Computed values

At the DFT (r2SCAN) level, an O atom (bonded to 3 In and 1 Ga; to 2 In and 1 Ga without the defect; 3.25 Å from the defect) at an O vacancy (charge +2; the missing O was bonded to 2 In and 1 Ga; nearest metals In at 2.6 Å, In at 2.6 Å, Zn at 2.8 Å, In at 2.9 Å and Ga at 3.1 Å) in InGaZnO₄ (amorphous, quench rate = 270 K/ps) (remark: such values missed their lab check; a learned potential made the glass) shows a ¹⁷O quadrupolar coupling constant C_Q of 4.18 MHz and a η (EFG) of 0.69.